| formula | space group | system | measured | theory | remark | result |
|---|---|---|---|---|---|---|
| cubic GaP(110)/tetragonal SrHCl(001) | - | - | - | r2SCAN+rVV10 | - | work of separation 0.184 J/m²; shortest distance across 3.27 Å; interface dipole 0.0997 eV |
| trigonal TiS₂(0001)/cubic Ge(111) | - | - | - | r2SCAN+rVV10 | - | work of separation 0.958 J/m²; shortest distance across 2.39 Å; interface dipole 1.10 eV |
| face-centered cubic Pt(100)/monoclinic MgGeO₃(110) | - | - | - | r2SCAN+rVV10 | this method failed a lab check: work of separation | work of separation 1.03 J/m² |
| IrRh₇ | No. 225 | - | - | r2SCAN | - | density 13.75 g/cm³; energy above competing phases 3 meV/atom; cohesive energy 5.66 eV/atom; states at Fermi level 1.22 per eV per atom |
| hexagonal MoTe₂(0001)/M-LiTa₃O₈(111̄) interface | - | - | - | r2SCAN+rVV10 with HSE06 band edges | - | valence offset (film less substrate) 3.51 eV; conduction offset (film less substrate) -0.182 eV |
| ScSi/Al₂O₃ | - | - | - | r2SCAN with HSE06 band edges | a learned potential made the glass; doubtful | hole barrier 4.84 eV |
| F-43m CuBr(100) on P-3m1 SrMg2Bi2(0001) | - | - | - | r2SCAN+rVV10 with HSE06 band edges | - | valence offset (film less substrate) -1.39 eV; conduction offset (film less substrate) 0.232 eV |
| ML GaTe supported on Fe(110) | - | - | - | r2SCAN+rVV10 | - | unrelaxed work of separation 1.22 J/m²; spacing 2.43 Å; work function of the contact 5.03 eV; change of vacuum level on adding the sheet -0.854 eV |
| P63/mmc Ta2AlC(0001) on P-3m1 Ta2C(0001) | - | - | - | r2SCAN+rVV10 | - | work of separation 6.95 J/m²; shortest distance across 3.01 Å; contact potential 0.0626 eV |
| alpha-yttrium | - | - | - | r2SCAN | - | net magnetic moment 0.7 μB per atom |
| calcium chromate | No. 141 | - | formation enthalpy = -1379 kJ/mol (298.15 K) | r2SCAN+rVV10 | - | formation energy -2.6 eV per atom |
| orthorhombic K₂PtS₂(011)/cubic Ge(100), fit 2 | - | - | - | r2SCAN+rVV10 | - | work of separation 0.440 J/m²; shortest distance across 2.59 Å; interface dipole -2.61 eV |
| monoclinic Pb₂O₃(100)/cubic Na₂S(110) interface | - | - | - | r2SCAN+rVV10 with HSE06 band edges | - | valence offset (film less substrate) -0.703 eV; conduction offset (film less substrate) -2.30 eV |
| I41/amd Sn(101) on P63/mmc TaS2(0001) | - | - | - | r2SCAN+rVV10 | - | work of separation 0.953 J/m²; shortest distance across 2.66 Å; contact potential -1.78 eV |
| cubic Co₃O₄(110)/cubic GaAs(110) interface | - | - | - | r2SCAN+rVV10 with HSE06 band edges | - | valence offset (film less substrate) -1.70 eV; conduction offset (film less substrate) 0.193 eV |
| I4/mmm In(101) on Pa-3 CuS2(100) | - | - | - | r2SCAN+rVV10 | - | work of separation 0.791 J/m²; shortest distance across 2.68 Å; contact potential -1.42 eV |
| cubic TaC(100)/fcc Ni(100) | - | - | - | r2SCAN+rVV10 | - | work of separation 3.39 J/m²; shortest distance across 1.93 Å; contact potential -1.53 eV |
| trigonal La₂O₂S(0001)/orthorhombic LaOS(111), fit 2 | - | - | - | r2SCAN+rVV10 | - | work of separation 0.861 J/m²; shortest distance across 2.30 Å; interface dipole 0.903 eV |
| Fd-3m ZrMo2(111) on P-3m1 Nd2O2S(0001) | - | - | - | r2SCAN+rVV10 with HSE06 band edges | this method failed a lab check: a barrier's change between two metals on one substrate; 4f levels left out | electron barrier 0.982 eV; hole barrier 2.91 eV |
| zircon GdVO₄(110)/trigonal SrSb₂O₆(112̄0) interface | - | - | - | r2SCAN+rVV10 with HSE06 band edges | 4f levels left out | valence offset (film less substrate) 0.00151 eV; conduction offset (film less substrate) -0.394 eV |
| SrTiO₃–LaGa₀.₇₅Al₀.₂₅O₃ heterointerface, coherently strained to (001)-oriented SrTiO₃ | - | - | - | a dielectric-dependent hybrid + SOC | this method failed a lab check: barrier for electrons | electron barrier from the first layer into the second 2.22 eV |
| orthorhombic FeAl₆(100)/cubic RuTe₂(110) | - | - | - | r2SCAN+rVV10 | this method failed a lab check: work of separation | work of separation 1.81 J/m² |
| Fm-3m PbSe(111) on R-3m Ca2AsI(0001) | - | - | - | r2SCAN+rVV10 with HSE06 band edges | - | valence offset (film less substrate) 0.265 eV; conduction offset (film less substrate) -1.53 eV |
| orthorhombic perovskite BaTiO₃(100)/cubic C(100) | - | - | - | r2SCAN+rVV10 | - | shortest distance across 1.41 Å |
| cubic TiN(100)/tetragonal MoO₂(001) | - | - | - | r2SCAN+rVV10 | - | work of separation 1.89 J/m²; shortest distance across 1.95 Å; contact potential -1.47 eV |
| tetragonal Ca₄As₂O(001)/tetragonal AgYTe₂(001) interface | - | - | - | r2SCAN+rVV10 with HSE06 band edges | - | valence offset (film less substrate) 0.473 eV; conduction offset (film less substrate) 0.895 eV |
| Pbam PbZrO3(100) on P21/c SrBiO3(010) | - | - | - | r2SCAN+rVV10 | - | work of separation 0.900 J/m²; shortest distance across 2.09 Å; interface dipole 0.677 eV |
| CsCl-type TbMg(110)/post-perovskite CaPtO₃(110) stack | - | - | - | r2SCAN+rVV10 with HSE06 band edges | this method failed a lab check: a barrier's change between two metals on one substrate; 4f levels left out | electron barrier 1.93 eV; hole barrier 1.18 eV |
| Mg(0001)/YF₃(010) (β-YF3 type) stack | - | - | - | r2SCAN+rVV10 | this method failed a lab check: a work of adhesion's change between two substrates | work of separation 0.280 J/m²; work of adhesion (at most twice the metal's surface energy) 0.278 J/m²; contact angle 126 degrees |
| chalcopyrite zinc silicon arsenide | No. 122 | (102) facet | - | r2SCAN+rVV10 | - | surface energy 0.9 J/m² |
| bilayer with SnSe₂ on top of MoTe₂ | - | - | - | r2SCAN+rVV10 with HSE06 band edges | unreliable, as it has next to no gap | electron barrier from the lower sheet into the upper -1.15 eV |
| ZrSSe on PdSe2 | - | - | - | r2SCAN+rVV10 with HSE06 band edges | this method failed a lab check: barrier for holes | hole barrier from the lower sheet into the upper 0.262 eV |